Relaxed structures from a DFT study of acetic acid adsorbed on α-quartz SiO2(0001) with 9.7 F per nm²

They can include metastable forms and reference structures, such as a clean host or a free molecule. Learned potentials proposed many of the starting structures, and made any amorphous part.

A slab (C2F14H18O72Si35), relaxed in r2SCAN+rVV10 with the first 56 atoms held:
141
Lattice="12.8783 0 0 -6.4392 11.153 0 0 0 31" pbc="T T F"
O 4.898 0.035 5
H 0.004 0.703 5.009
O 0.299 1.628 5
H 8.283 2.296 5.009
O 8.578 3.221 5
H 3.683 3.89 5.009
O 3.978 4.815 5
H -0.916 5.483 5.009
O -0.621 6.408 5
H 7.363 7.076 5.009
O 7.658 8.001 5
H 2.764 8.669 5.009
O 3.058 9.595 5
H -1.836 10.263 5.009
H 6.634 0.006 5.192
H 2.035 1.599 5.192
H 10.314 3.192 5.192
H 5.714 4.786 5.192
H 1.115 6.379 5.192
H -3.485 7.972 5.192
H 4.794 9.565 5.192
O 7.541 0.274 5.441
O 2.942 1.867 5.441
O -1.658 3.46 5.441
O 6.621 5.053 5.441
O 2.022 6.647 5.441
O -2.578 8.24 5.441
O 5.701 9.833 5.441
Si 4.106 0.968 6.098
Si -0.493 2.562 6.098
Si 7.786 4.155 6.098
Si 3.187 5.748 6.098
Si -1.413 7.341 6.098
Si 6.866 8.935 6.098
Si 2.267 10.528 6.098
O 9.677 0.513 6.697
O 5.077 2.107 6.697
O 0.478 3.7 6.697
O 8.757 5.293 6.697
O 4.157 6.887 6.697
O -0.442 8.48 6.697
O -5.042 10.073 6.697
O -0.869 1.538 7.291
O 7.41 3.131 7.291
O 2.81 4.724 7.291
O -1.789 6.317 7.291
O 6.49 7.911 7.291
O 1.891 9.504 7.291
O -2.709 11.097 7.291
Si 10.744 0.739 7.89
Si 6.144 2.333 7.89
Si 1.545 3.926 7.89
Si -3.054 5.519 7.89
Si 5.224 7.113 7.89
Si 0.625 8.706 7.89
Si -3.974 10.299 7.89
O 6.639 0.92 8.488
O 2.043 2.517 8.495
O 10.327 4.106 8.48
O 5.715 5.7 8.493
O 1.117 7.293 8.486
O -3.481 8.887 8.493
O 4.806 10.483 8.494
O 10.038 1.574 9.081
O 5.446 3.167 9.088
O 0.844 4.764 9.082
O 9.129 6.355 9.089
O 4.527 7.949 9.085
O -0.074 9.542 9.087
O -4.667 11.136 9.088
Si 1.713 1.479 9.691
Si 9.993 3.071 9.676
Si 5.385 4.663 9.689
Si 0.793 6.258 9.685
Si -3.803 7.85 9.691
Si 4.477 9.443 9.688
Si -0.121 11.038 9.686
O 4.857 0.156 10.313
O 0.243 1.735 10.298
O 8.522 3.35 10.274
O 3.92 4.921 10.305
O -0.673 6.524 10.3
O 7.612 8.114 10.313
O 3.01 9.709 10.297
O 7.411 0.081 10.86
O 2.802 1.668 10.873
O -1.806 3.258 10.86
O 6.474 4.854 10.87
O 1.885 6.463 10.857
O -2.715 8.047 10.871
O 5.56 9.626 10.874
Si 4.109 0.965 11.495
Si -0.484 2.572 11.481
Si 7.792 4.152 11.471
Si 3.169 5.726 11.494
Si -1.407 7.337 11.49
Si 6.861 8.913 11.503
Si 2.277 10.525 11.485
O 9.692 0.504 12.093
O 5.077 2.09 12.137
O 0.487 3.71 12.057
O 8.762 5.282 12.092
O 4.152 6.843 12.123
O -0.432 8.467 12.104
O -5.053 10.046 12.133
O -0.867 1.563 12.684
O 7.433 3.117 12.656
O 2.758 4.71 12.665
O -1.794 6.327 12.686
O 6.476 7.889 12.687
O 1.895 9.514 12.681
O -2.719 11.101 12.688
Si 10.815 0.659 13.236
Si 6.254 2.204 13.228
Si -2.993 5.424 13.238
Si 0.699 8.613 13.242
Si 1.537 3.889 13.291
Si 5.282 6.984 13.257
Si -3.917 10.208 13.257
F 6.824 0.78 13.579
F 10.445 4.009 13.635
F 5.869 5.577 13.649
F 1.273 7.205 13.637
F 4.949 10.402 13.641
F 1.958 2.407 13.683
F -3.351 8.805 13.681
F 0.695 4.551 14.43
F 10.181 1.278 14.525
F 9.256 6.048 14.526
F 0.077 9.239 14.532
F -4.514 10.872 14.546
F 5.708 2.796 14.57
F 4.684 7.618 14.555
O 3.163 4.256 15.245
H 2.633 2.022 15.513
C 3.548 3.543 16.149
O 3.196 2.256 16.269
H 4.757 5.016 17.08
C 4.453 3.988 17.248
H 5.323 3.334 17.292
H 3.932 3.901 18.203

A slab (C2F14H18O72Si35), relaxed in r2SCAN+rVV10 with the first 56 atoms held:
141
Lattice="12.8783 0 0 -6.4392 11.153 0 0 0 31" pbc="T T F"
O 4.898 0.035 5
H 0.004 0.703 5.009
O 0.299 1.628 5
H 8.283 2.296 5.009
O 8.578 3.221 5
H 3.683 3.89 5.009
O 3.978 4.815 5
H -0.916 5.483 5.009
O -0.621 6.408 5
H 7.363 7.076 5.009
O 7.658 8.001 5
H 2.764 8.669 5.009
O 3.058 9.595 5
H -1.836 10.263 5.009
H 6.634 0.006 5.192
H 2.035 1.599 5.192
H 10.314 3.192 5.192
H 5.714 4.786 5.192
H 1.115 6.379 5.192
H -3.485 7.972 5.192
H 4.794 9.565 5.192
O 7.541 0.274 5.441
O 2.942 1.867 5.441
O -1.658 3.46 5.441
O 6.621 5.053 5.441
O 2.022 6.647 5.441
O -2.578 8.24 5.441
O 5.701 9.833 5.441
Si 4.106 0.968 6.098
Si -0.493 2.562 6.098
Si 7.786 4.155 6.098
Si 3.187 5.748 6.098
Si -1.413 7.341 6.098
Si 6.866 8.935 6.098
Si 2.267 10.528 6.098
O 9.677 0.513 6.697
O 5.077 2.107 6.697
O 0.478 3.7 6.697
O 8.757 5.293 6.697
O 4.157 6.887 6.697
O -0.442 8.48 6.697
O -5.042 10.073 6.697
O -0.869 1.538 7.291
O 7.41 3.131 7.291
O 2.81 4.724 7.291
O -1.789 6.317 7.291
O 6.49 7.911 7.291
O 1.891 9.504 7.291
O -2.709 11.097 7.291
Si 10.744 0.739 7.89
Si 6.144 2.333 7.89
Si 1.545 3.926 7.89
Si -3.054 5.519 7.89
Si 5.224 7.113 7.89
Si 0.625 8.706 7.89
Si -3.974 10.299 7.89
O 6.645 0.924 8.495
O 2.055 2.516 8.483
O 10.318 4.106 8.483
O 5.721 5.702 8.491
O 1.122 7.295 8.492
O -3.485 8.886 8.492
O 4.799 10.481 8.496
O 10.052 1.578 9.088
O 5.443 3.169 9.085
O 0.847 4.759 9.088
O 9.12 6.353 9.085
O 4.529 7.948 9.088
O -0.08 9.54 9.081
O -4.673 11.138 9.085
Si 1.718 1.484 9.681
Si 9.998 3.075 9.686
Si 5.393 4.664 9.685
Si 0.79 6.256 9.685
Si -3.814 7.848 9.686
Si 4.467 9.443 9.691
Si -0.128 11.034 9.685
O 4.84 0.15 10.287
O 0.255 1.774 10.284
O 8.53 3.337 10.301
O 3.926 4.932 10.298
O -0.678 6.521 10.294
O 7.601 8.118 10.309
O 2.995 9.696 10.295
O 7.388 0.053 10.876
O 2.801 1.668 10.867
O -1.788 3.293 10.856
O 6.479 4.851 10.868
O 1.873 6.441 10.872
O -2.725 8.038 10.864
O 5.55 9.632 10.878
Si 4.109 0.958 11.481
Si -0.504 2.547 11.486
Si 7.787 4.145 11.489
Si 3.181 5.731 11.489
Si -1.418 7.331 11.483
Si 6.859 8.928 11.496
Si 2.263 10.502 11.495
O 9.665 0.472 12.11
O 5.085 2.085 12.097
O 8.755 5.279 12.106
O 4.148 6.862 12.115
O -0.449 8.464 12.098
O -5.045 10.055 12.121
O 0.466 3.651 12.163
O 11.96 1.489 12.608
O 7.408 3.129 12.683
O 2.802 4.704 12.673
O -1.793 6.317 12.679
O 6.475 7.913 12.691
O 1.886 9.471 12.68
O -2.704 11.086 12.671
Si 6.21 2.229 13.241
Si -2.991 5.42 13.242
Si 0.676 8.593 13.241
Si -3.892 10.18 13.237
Si 10.761 0.683 13.285
Si 1.635 3.777 13.255
Si 5.278 7.012 13.25
F 6.771 0.816 13.643
F 2.253 2.379 13.625
F 10.46 4.012 13.638
F 5.851 5.601 13.647
F 1.221 7.172 13.645
F -3.322 8.76 13.603
F 4.848 10.434 13.773
F 10.016 1.385 14.464
F 5.583 2.857 14.528
F 9.271 6.049 14.535
F 4.662 7.636 14.545
F 0.059 9.225 14.531
F 1.098 4.399 14.597
F -4.468 10.778 14.563
O -0.228 1.671 15.191
C 0.29 1.475 16.268
H 1.012 3.201 16.315
H 6.111 10.61 16.487
O 1.02 2.417 16.888
C 0.2 0.213 17.06
H -5.239 11.019 17.316
H 12.553 0.411 17.995

A slab (C2F14H18O72Si35), relaxed in r2SCAN+rVV10 with the first 56 atoms held:
141
Lattice="12.8783 0 0 -6.4392 11.153 0 0 0 31" pbc="T T F"
O 4.898 0.035 5
H 0.004 0.703 5.009
O 0.299 1.628 5
H 8.283 2.296 5.009
O 8.578 3.221 5
H 3.683 3.89 5.009
O 3.978 4.815 5
H -0.916 5.483 5.009
O -0.621 6.408 5
H 7.363 7.076 5.009
O 7.658 8.001 5
H 2.764 8.669 5.009
O 3.058 9.595 5
H -1.836 10.263 5.009
H 6.634 0.006 5.192
H 2.035 1.599 5.192
H 10.314 3.192 5.192
H 5.714 4.786 5.192
H 1.115 6.379 5.192
H -3.485 7.972 5.192
H 4.794 9.565 5.192
O 7.541 0.274 5.441
O 2.942 1.867 5.441
O -1.658 3.46 5.441
O 6.621 5.053 5.441
O 2.022 6.647 5.441
O -2.578 8.24 5.441
O 5.701 9.833 5.441
Si 4.106 0.968 6.098
Si -0.493 2.562 6.098
Si 7.786 4.155 6.098
Si 3.187 5.748 6.098
Si -1.413 7.341 6.098
Si 6.866 8.935 6.098
Si 2.267 10.528 6.098
O 9.677 0.513 6.697
O 5.077 2.107 6.697
O 0.478 3.7 6.697
O 8.757 5.293 6.697
O 4.157 6.887 6.697
O -0.442 8.48 6.697
O -5.042 10.073 6.697
O -0.869 1.538 7.291
O 7.41 3.131 7.291
O 2.81 4.724 7.291
O -1.789 6.317 7.291
O 6.49 7.911 7.291
O 1.891 9.504 7.291
O -2.709 11.097 7.291
Si 10.744 0.739 7.89
Si 6.144 2.333 7.89
Si 1.545 3.926 7.89
Si -3.054 5.519 7.89
Si 5.224 7.113 7.89
Si 0.625 8.706 7.89
Si -3.974 10.299 7.89
O 6.645 0.924 8.495
O 2.055 2.516 8.483
O 10.318 4.106 8.483
O 5.721 5.702 8.492
O 1.122 7.295 8.493
O -3.485 8.886 8.492
O 4.799 10.481 8.496
O 10.052 1.578 9.088
O 5.443 3.169 9.085
O 0.846 4.759 9.088
O 9.12 6.353 9.085
O 4.529 7.948 9.087
O -0.081 9.54 9.08
O -4.673 11.138 9.085
Si 1.717 1.484 9.68
Si 9.997 3.075 9.686
Si 5.392 4.663 9.686
Si 0.79 6.255 9.686
Si -3.815 7.848 9.686
Si 4.466 9.443 9.691
Si -0.128 11.034 9.685
O 4.84 0.15 10.286
O 0.255 1.775 10.283
O 8.53 3.337 10.301
O 3.925 4.93 10.3
O -0.678 6.521 10.294
O 7.601 8.117 10.308
O 2.995 9.696 10.295
O 7.387 0.053 10.877
O 2.8 1.668 10.867
O -1.788 3.294 10.856
O 6.478 4.851 10.869
O 1.872 6.439 10.873
O -2.725 8.038 10.864
O 5.549 9.631 10.878
Si 4.109 0.957 11.48
Si -0.505 2.547 11.485
Si 7.787 4.144 11.489
Si 3.179 5.73 11.491
Si -1.418 7.33 11.483
Si 6.859 8.928 11.496
Si 2.262 10.502 11.495
O 9.664 0.472 12.11
O 5.085 2.084 12.097
O 8.755 5.279 12.106
O 4.147 6.86 12.117
O -0.449 8.463 12.098
O -5.046 10.054 12.122
O 0.466 3.65 12.165
O 11.958 1.488 12.606
O 7.407 3.128 12.683
O 2.801 4.703 12.675
O -1.793 6.316 12.679
O 6.474 7.913 12.691
O 1.886 9.47 12.679
O -2.703 11.085 12.669
Si 6.209 2.228 13.241
Si -2.991 5.419 13.242
Si 0.676 8.592 13.241
Si -3.891 10.178 13.236
Si 10.76 0.683 13.285
Si 1.635 3.773 13.256
Si 5.278 7.011 13.251
F 6.771 0.815 13.643
F 2.254 2.373 13.62
F 10.461 4.011 13.638
F 5.851 5.6 13.648
F 1.22 7.17 13.645
F -3.321 8.758 13.602
F 4.844 10.434 13.773
F 10.011 1.386 14.462
F 5.582 2.857 14.528
F 9.271 6.048 14.535
F 4.663 7.636 14.546
F 0.059 9.225 14.532
F 1.1 4.385 14.603
F -4.465 10.776 14.563
O -0.238 1.647 15.184
C 0.277 1.425 16.257
H 1.035 3.134 16.326
H 6.074 10.564 16.44
O 1.03 2.342 16.887
C 0.158 0.155 17.032
H -5.291 10.947 17.308
H 12.49 0.349 17.956

A slab (C2F14H18O72Si35), relaxed in r2SCAN+rVV10 with the first 56 atoms held:
141
Lattice="12.8783 0 0 -6.4392 11.153 0 0 0 31" pbc="T T F"
O 4.898 0.035 5
H 0.004 0.703 5.009
O 0.299 1.628 5
H 8.283 2.296 5.009
O 8.578 3.221 5
H 3.683 3.89 5.009
O 3.978 4.815 5
H -0.916 5.483 5.009
O -0.621 6.408 5
H 7.363 7.076 5.009
O 7.658 8.001 5
H 2.764 8.669 5.009
O 3.058 9.595 5
H -1.836 10.263 5.009
H 6.634 0.006 5.192
H 2.035 1.599 5.192
H 10.314 3.192 5.192
H 5.714 4.786 5.192
H 1.115 6.379 5.192
H -3.485 7.972 5.192
H 4.794 9.565 5.192
O 7.541 0.274 5.441
O 2.942 1.867 5.441
O -1.658 3.46 5.441
O 6.621 5.053 5.441
O 2.022 6.647 5.441
O -2.578 8.24 5.441
O 5.701 9.833 5.441
Si 4.106 0.968 6.098
Si -0.493 2.562 6.098
Si 7.786 4.155 6.098
Si 3.187 5.748 6.098
Si -1.413 7.341 6.098
Si 6.866 8.935 6.098
Si 2.267 10.528 6.098
O 9.677 0.513 6.697
O 5.077 2.107 6.697
O 0.478 3.7 6.697
O 8.757 5.293 6.697
O 4.157 6.887 6.697
O -0.442 8.48 6.697
O -5.042 10.073 6.697
O -0.869 1.538 7.291
O 7.41 3.131 7.291
O 2.81 4.724 7.291
O -1.789 6.317 7.291
O 6.49 7.911 7.291
O 1.891 9.504 7.291
O -2.709 11.097 7.291
Si 10.744 0.739 7.89
Si 6.144 2.333 7.89
Si 1.545 3.926 7.89
Si -3.054 5.519 7.89
Si 5.224 7.113 7.89
Si 0.625 8.706 7.89
Si -3.974 10.299 7.89
O 6.645 0.923 8.493
O 2.036 2.513 8.49
O 10.324 4.111 8.497
O 5.73 5.701 8.48
O 1.117 7.294 8.494
O -3.484 8.885 8.483
O 4.797 10.479 8.493
O 10.055 1.578 9.09
O 5.438 3.167 9.08
O 0.846 4.759 9.088
O 9.123 6.357 9.082
O 4.529 7.947 9.09
O -0.072 9.542 9.084
O -4.674 11.137 9.088
Si 1.718 1.48 9.691
Si 9.998 3.073 9.694
Si 5.396 4.665 9.675
Si 0.783 6.255 9.687
Si -3.809 7.851 9.682
Si 4.476 9.443 9.691
Si -0.122 11.036 9.685
O 4.85 0.146 10.297
O 0.266 1.757 10.334
O 8.527 3.329 10.3
O 3.923 4.947 10.268
O -0.686 6.51 10.296
O 7.603 8.115 10.299
O 3.01 9.701 10.311
O 7.401 0.065 10.871
O 2.818 1.675 10.859
O -1.79 3.264 10.876
O 6.473 4.847 10.861
O 1.868 6.443 10.872
O -2.716 8.064 10.852
O 5.566 9.639 10.869
Si 4.12 0.965 11.484
Si -0.492 2.561 11.517
Si 7.797 4.162 11.483
Si 3.191 5.743 11.467
Si -1.433 7.321 11.482
Si 6.87 8.925 11.49
Si 2.265 10.51 11.497
O 9.673 0.488 12.117
O 5.097 2.094 12.094
O 8.761 5.304 12.064
O 4.156 6.876 12.09
O -0.437 8.438 12.097
O -5.027 10.05 12.108
O 0.471 3.686 12.173
O 2.839 4.703 12.649
O -0.884 1.538 12.701
O 7.414 3.15 12.683
O -1.846 6.321 12.664
O 6.483 7.914 12.685
O 1.879 9.492 12.69
O -2.702 11.105 12.68
Si 6.22 2.247 13.238
Si 1.669 3.791 13.239
Si 5.282 7.013 13.235
Si 0.686 8.578 13.236
Si -3.899 10.208 13.243
Si 10.798 0.636 13.259
Si -3.052 5.469 13.286
F 6.787 0.834 13.641
F 2.236 2.362 13.574
F 5.839 5.596 13.629
F 1.269 7.17 13.637
F 4.935 10.377 13.647
F 10.286 4.019 13.684
F -3.316 8.806 13.659
F 9.013 6.152 14.437
F 5.584 2.865 14.526
F 4.653 7.633 14.525
F 0.057 9.185 14.536
F -4.521 10.835 14.534
F 10.177 1.25 14.554
F 1.185 4.383 14.609
O -1.295 5.802 15.216
H 0.793 5.877 16.047
C -0.944 6.555 16.098
H -2.782 7.593 16.314
O 0.315 6.546 16.564
C -1.805 7.561 16.786
H -1.327 8.54 16.752
H -1.907 7.286 17.837
